Calculated properties

1. gallium-doped Al₀.₇₅Sc₀.₂₅N, hexagonal BN-like polymorph with planarity enforced, 8.33% cation-site doping, fully relaxed Al₃₂Sc₁₂Ga₄N₄₈ supercell, one special quasi-random structure: r²SCAN+rVV10 effective coordination number of N 4.5, mean bond length of N 1.999 Å
2. In-substituted Ga₀.₇₅Sc₀.₂₅N in the zinc blende structure, with an In cation site fraction of 2.08%, fully relaxed Ga₃₅Sc₁₂InN₄₈ supercell, one special quasi-random structure: r²SCAN+rVV10 effective coordination number of N 3.9, mean bond length of N 1.984 Å
3. B-substituted Ga₀.₇₅Sc₀.₂₅N in the zinc blende structure, with a B cation site fraction of 8.33%, fully relaxed Ga₃₂Sc₁₂B₄N₄₈ supercell, one special quasi-random structure: r²SCAN+rVV10 effective coordination number of N 3.3, mean bond length of N 1.875 Å
4. wurtzite GaN with 25% Ca and 25% Zr on the cation sublattice, fully relaxed Ga₂₄Ca₁₂Zr₁₂N₄₈ supercell, one special quasi-random structure: r²SCAN+rVV10 effective coordination number of N 3.4, mean bond length of N 2.027 Å